Calculated properties

Compound; Space group; Case; Method; Specific surface energy [J m-2]
orthorhombic Zr2Ni3; Fdd2; (331)-oriented surface, no spin; r2SCAN meta-GGA; 2.08
monoclinic Eu2Zn2P3; C2/m; (100)-oriented surface; r2SCAN+rVV10; 0.84
orthorhombic HfFeAl; Cmcm; (111)-oriented surface; r2SCAN meta-GGA; 2.29
trigonal Ti4In2CN; P-3m1; (01-11)-oriented surface; r2SCAN meta-GGA; 1.90
trigonal BaMg2O3; P-3m1; (11-21)-oriented surface; r2SCAN meta-GGA; 0.20
scheelite CaWO4; -; (112)-oriented surface; r2SCAN+U; 0.68
Ag4Ta7VF48; P1; (001) surface; r2SCAN+D4; 0.15
Ta3B2; P4/mbm; (201) surface; r2SCAN meta-GGA; 3.26
Cu2PdTe6; P-31m; (11-20) surface; r2SCAN+rVV10; 0.45
monoclinic BiSbO4; P21/c; (10-1)-oriented surface; r2SCAN+rVV10; 0.83
rhombohedral Li2Ta4O11; R-3c; (10-17)-oriented surface; r2SCAN meta-GGA; 1.16
monoclinic Cs4Cu3F10; C2/m; (001)-oriented surface; r2SCAN+U+rVV10; 0.37